At the ωB97X-D3(BJ) level, the W(NH2)2Cl4 + NH3 → W(NH2)3Cl3 + HCl protolysis transition state in the gas phase (step 2 of 2 on the singlet surface) shows a W-Cl bond length (bond that breaks during the reaction) of 4.07 Å, a Mayer bond order of the reaction's scissile W–Cl bond of 0.07, a H-N bond length (bond that breaks during the reaction) of 1.42 Å, a Mayer bond order of the reaction's scissile H–N bond of 0.29, a separation of the tungsten and nitrogen atoms between which the reaction forms a bond of 2.05 Å and a Mayer bond index of the W-N bond that the reaction creates of 0.90.